First-principles data

[DFT (LDA)] H2InCl5 (P1), on the lattice of H2GaCl5: electron band mass = 0.82 m0
[hybrid DFT (HSE06)] CaCu2Mg2N6Si2Sr (C2): electron band mass = 0.41 m0
[DFT-PBEsol] HfZrSnO6 (P3m1): electron band mass = 0.70 m0
[DFT-PBEsol] Mg2N3Ta (C2/c), +1.5% uniaxial strain along [010], other dimensions held: electron band mass = 0.58 m0
[r2SCAN+D3(BJ)] Cl4CuIn (C2/m): electron band mass = 0.56 m0
[r2SCAN+D3(BJ)] LiH4PCO3 (P2_1/c), -1.2% uniaxial strain along [010]: electron band mass = 0.60 m0
[hybrid DFT (HSE06)] H6Mg2Ru (Fm-3m), +2% uniaxial strain along [111]: electron band mass = 0.75 m0
[DFT-PBEsol] GeO8Si2Zr (Pm): electron band mass = 0.66 m0
[MGGAC] CoH6LiPb (P3m1): electron band mass = 1.05 m0
[SOGGA] C16H48Ge4Al2P2 (P-1) (remark: doubtful): electron band mass = 4.13 m0
[DFT-PBEsol] HgMg2S4Zn (I-42m), +0.75% shear strain between [100] and [001]: electron band mass = 0.19 m0
[HSE06+D3] CSe2 (Pbcn) (remark: doubtful): electron band mass = 1.25 m0
[DFT (LDA)] HgMg3Se2Te2 (Amm2): electron band mass = 0.09 m0
[hybrid DFT (HSE06)] Hg3Mg2S6Zn (P3m1), at 2 GPa: electron band mass = 0.16 m0
[hybrid DFT (HSE06)] C8H32B6CrO2 (P2_1/c), at 3 GPa (remark: not the ground state; doubtful: the run may have ended in a false, metastable or unconverged electronic or spin state): electron band mass = 5.30 m0
[r2SCAN+D3(BJ)] C2Cl3N (Cmc21), at 3 GPa (remark: doubtful): electron band mass = 1.73 m0
[DFT-PBEsol] CaCdNb4O12 (C2/m), -1.5% uniaxial strain along [010]: electron band mass = 1.39 m0
[r2SCAN+D3(BJ)] Cl4Sb4Se3Te (P3m1): electron band mass = 0.27 m0
[HSE06+D3] CH4N2Se (Pnma), on the lattice of CH4N2S: electron band mass = 1.39 m0
[DFT (r2SCAN)] AuO6Sb3 (P2/m), at 15 GPa: electron band mass = 1.41 m0
[SCAN] Al6As5P (R3) (remark: doubtful): electron band mass = 0.31 m0
[rSCAN] Sr2CN2H2 (P-3m1): electron band mass = 0.87 m0
[r2SCAN+D3(BJ)] Br4C (I-42m), at 2 GPa: electron band mass = 0.98 m0
[TASK] CH2ClI (Pna2_1), at 4 GPa (remark: doubtful): electron band mass = 1.42 m0